Calculated properties

Cu9Ti2O6(B2O5)2(BO3)2 (P-1) by r2SCAN+U => Curie-Weiss temperature θ_CW -111 K
SbN2H6F5 (Pnma, orthorhombic) by r2SCAN+rVV10 => calculated direct gap E_g,dir with spin-orbit coupling included 5.44 eV
C9H19NO7 (P1, triclinic) by HSE06 hybrid DFT => calculated band gap 6.6 eV
BaMgPt2Ga2 (P-3m1) by r2SCAN meta-GGA => G 30.9 GPa, tensile modulus 82.0 GPa, Poisson ratio 0.33, mass density 8.90 g/cm^3, bulk modulus of elasticity 76.8 GPa, elastic anisotropy (universal index) 0.70
C17H20O2 (P-1, triclinic) by r2SCAN+rVV10 => C 2p electron count per atom (filled states) 2.9, C 2p-band center vs. VBM (occupied states) -4.47 eV, H 1s electron count per atom (filled states) 0.7, H 1s-band center vs. VBM (occupied states) -4.78 eV, O 2p electron count per atom (filled states) 4.4, O 2p-band center vs. VBM (occupied states) -4.14 eV
Mo3VTa4 (Pmmm, orthorhombic) by r2SCAN meta-GGA => second-order elastic constant C11 350 GPa, second-order elastic constant C12 148 GPa, second-order elastic constant C13 143 GPa, second-order elastic constant C22 308 GPa, second-order elastic constant C23 179 GPa, second-order elastic constant C33 312 GPa
BiZnAu6 (P4/mmm, tetragonal) by r2SCAN meta-GGA => unscreened Drude plasma energy 5.93 eV, minimum Drude plasma frequency over polarization directions 5.22 eV, energy of the lowest-lying plasmon 10.65 eV, localized surface plasmon resonance quality factor −ε_1/ε_2 at 633 nm 1.0, solar absorptance at zero transmittance 26 %, luminous transmittance of a 10 nm thick film 27 %
Ti2PtSe6 (C2/m, monoclinic) by r2SCAN+rVV10 => intensity reflection coefficient at 450 nm 37 %, intensity reflection coefficient at 550 nm 36 %, intensity reflection coefficient at 633 nm 37 %, intensity reflection coefficient at 650 nm 38 %